Simulation summary

formula	space group	case	theory	remark	highest phonon wavenumber at q = 0 (without LO–TO splitting) [cm^-1]
Sn3SeS5	P3m1	+1.5% biaxial strain in the (0001) plane, other dimensions held	rVV10	without LO-TO splitting	312
VGaO4	P2/c	in the GaTaO4 lattice	HSE06	without LO-TO splitting	798